According to HSE06 on r2SCAN+rVV10 geometries, magnesium and zirconium co-doped AlN, hexagonal BN-like polymorph with planarity enforced, 16.7% and 16.7% of cation sites respectively (in-plane lattice fixed to that of wurtzite (0001) at 0% biaxial strain, one Al32Mg8Zr8N48 special quasirandom structure) (remark: not checked against measurements) has a highest occupied level with respect to that of the wurtzite film, using the anions for alignment of 0.84 eV and a lowest unoccupied level with respect to that of the wurtzite film, using the anions for alignment of -0.66 eV.

According to HSE06 on r2SCAN+rVV10 geometries, GaN:Gd (33.3 cat%), layered hexagonal structure with the layers fixed flat (in-plane lattice fixed to that of wurtzite (0001) at -3% biaxial strain, one Ga32Gd16N48 special quasirandom structure) (remark: not checked against measurements; 4f levels left out) has a highest occupied level with respect to that of the wurtzite film, using the anions for alignment of 0.47 eV and a lowest unoccupied level with respect to that of the wurtzite film, using the anions for alignment of -0.48 eV.

At the HSE06 on r2SCAN+rVV10 geometries level, layered hexagonal AlN held planar, containing substitutional oxygen on 6.25% of anion sites compensated by vacancies on 2.08% of cation sites (clamped to the wurtzite phase's (0001) plane at -2% biaxial strain, Al47N45O3 cell) (remark: not checked against measurements) shows a highest occupied level with respect to that of the wurtzite film, using the anions for alignment of 0.56 eV and a lowest unoccupied level with respect to that of the wurtzite film, using the anions for alignment of 0.75 eV.